When an ordered monolayer of the phosphonic acid C6H6F9O3P (R-PO(OH)2 → RPO3H* + H*, R = 1H,1H,2H,2H-perfluorohexyl, H* on a surface anion) on bare (001) surface of the monoclinic polymorph of HfO2 (surface density 2.53 molecules per nm², 2 in each cell) is calculated with rev-vdW-DF2 (remark: this kind of calculation missed its lab check; protons moved, so the layer isn't quite the equation's product; includes a rearrangement of the surface), the adlayer thickness from the outermost atom of the uncoated surface to that of the adsorbates, disregarding hydrogen is 7.3 angstrom.